MnFe2Pt3 (space group P4/mmm, no. 123) by GGA-PBE (remark: doubtful) => net moment 1.81 μB per atom
Ag2CoBi (space group Fm-3m) by GGA-PBE => net moment 0.36 μB per atom
RbFeTe2 (space group C2/c, no. 15), (100) in-plane biaxial strain of +1.5% by HSE => net moment 0.00 μB per atom
MnCuZnAl (space group P4mm), +3.38% shear strain between [100] and [001] by MS2 => net moment 0.64 μB per atom
Mn6PtGe2O9 (space group Fm-3m, no. 225) by r²SCAN => net moment 0.00 μB per atom
WTiV2O8 (space group Pm) by WC => net moment 0.26 μB per atom
manganese disulfide (space group Pnnm, no. 58), uniaxial strain ε = -0.75% along [100] by GGA-PBEsol => net moment 0.00 μB per atom
NaCoS2O8 (space group Pnnm, no. 58) by PBE+U => net moment 0.17 μB per atom